Formula; Symmetry; Case; Method; Calculated energy band gap [eV]; measured
CuSnBi; F-43m; at 4.5 GPa; LDA; 0.00; -
rhombohedral SnZnSe2 (tin zinc selenide); No. 160; at 2 GPa; LDA; 0.29; -
monoclinic SrZnP (strontium zinc phosphide); No. 12; -; r2SCAN0; 1.74; -
NaLiIn2Te4; I-4; -; rMGGAC; 2.57; -
half-Heusler GePtTi; -; -; PBEsol; 0.89; -
tetragonal Co2ZrGe2 (cobalt zirconium germanide); No. 139; (110) biaxial strain, ε = -1.6%; PBEsol; 0.00; -
cubic BaSrGe (barium strontium germanide); No. 216; lattice parameters set to BaSrSi values; HSE12; 0.71; -
TaMoCN; Pmn21; -; rev-vdW-DF2; 0.00; -
BiAlF6; R-3; on the lattice of BiGaF6; r2SCAN; 6.11; -
TaCuCo4; F-43m; -; r2SCAN; 0.00; -
orthorhombic Zr-V-W compound ZrVW; No. 74; -; HSE06; 0.00; -
Ba2NiGe; R3m; -; PBEsol+DMFT; 0.00; -
pseudocubic Si3P4; P-43m; +0.75% biaxial strain in the (110) plane; TPSS; 0.48; -
Ba3Sr3As2PBr3; Cm; +3.6% biaxial strain in the (010) plane; HSE06; 2.02; -
wurtzite BeS; P63mc; -1.5% biaxial strain in the (11-20) plane; HSE06; 4.56; unstrained BeS (F-43m): band gap = 5.5 eV
orthorhombic Co-Al compound CoAl2; No. 63; -; HSE12s; 0.00; -
YTiPO; P4/nmm; -; r2SCAN; 0.00; -
Ba2Br5; Ibam; -0.75% biaxial strain in the (001) plane; HSE06; 0.00; -
rhombohedral HfMgO6ScY; No. 146; (0001) biaxial strain, ε = -3.6%; r2SCAN; 5.12; -
rhombohedral MgS2Se2Zn3; No. 160; -1% [0001] uniaxial strain; M06-HF; 7.80; -
trigonal HfW4VN6 (hafnium tungsten vanadium nitride); No. 156; lattice parameters set to HfTi4VN6 values; PBEsol+DMFT; 0.00; -
tetragonal As2GeSnTe4Ti4; No. 121; at 4.5 GPa; HSE06+D3(BJ); 0.00; -
tetragonal CZTS; No. 82; +3% [001] uniaxial strain; evGW0@r2SCAN; 1.00; -
Sr5MgSe5S; Cm; -; r2SCAN; 2.75; -
3R-CuO2Y; -; -; DD-RSH-CAM+SOC; 4.95; CuO2Y (phase not stated): optical gap = 3.5 eV
AgRbK2OI2; I4mm; -; HSE06; 3.07; -
monoclinic Al2O7Si2; No. 12; lattice parameters set to Sc2Si2O7 values; LDA; 3.53; -
rhombohedral Mg2SeTe; No. 166; -; HSE06; 1.14; -
tetragonal CuCd2GaSe4 (copper cadmium gallium selenide); No. 82; lattice parameters set to CuCd2GaS4 values; HSE12s; 1.91; -
stannite copper cadmium germanium selenide; -; (001) biaxial strain, ε = -1.2%; PBE0+SOC; 1.52; unstrained Cu2CdGeSe4 (α, stannite type, I-42m): band gap = 1.2 eV
half-Heusler TiCoSb; F-43m; +1.6% biaxial strain in the (001) plane; PBE0; 2.07; -
tetragonal Pd4Se (palladium selenide); No. 114; +3.6% [001] uniaxial strain, lateral dimensions fixed; LAK; 0.00; unstrained Pd4Se (P-421c): band gap = 0 eV (a metal, no gap)